DFT results

4H-CSi (space group P6₃mc, hexagonal), phosphorus–hydrogen defect pair (P_Si–Hᵢ), 4H polytype, charge 0, Cs symmetry, local vibrational mode: the 3rd highest of 5 | r²SCAN | mode kinetic energy fraction on the defect H: 0.95 | mode KE fraction on one C (1.84 Å from defect P): 0.02 | tilt of the defect H atom's oscillation direction away from the c-axis: 21 degrees